When a S_Sc substitutional defect at the Σ3 (112)[1-10] symmetric tilt GB in Al3Sc (L1_2) (ground-state solute position, one solute per 1.64 nm² of boundary) is calculated with r2SCAN, the shortest S–Al interatomic distance involving the solute is 2.45 Å, the shortest S–Sc interatomic distance involving the solute is 2.57 Å, the Bader partial charge of the S impurity atom is -1.62 e and the sulfur solute atomic volume from Voronoi analysis is 19.0 Å^3.
We ran r2SCAN on S substituting for Sc at the metastable form of the coincidence interface of Al3Sc(111) with N-terminated wurtzite AlN(000-1) (ground-state solute site, one solute per 1.16 nm² of interface, lattice-matched at 4:13 surface cells with a 13.9° twist, AlN strained by 3.2% and 3.2%) (remark: an idealized interface, with no sites tried inside the AlN; the clean interface may be only metastable) and found that its shortest S–Al interatomic distance involving the solute is 2.35 Å, its shortest S–Sc interatomic distance involving the solute is 2.47 Å, its shortest S–N interatomic distance involving the solute is 3.22 Å, its Bader partial charge of the S impurity atom is -1.59 e and its sulfur solute atomic volume from Voronoi analysis is 20.3 Å^3.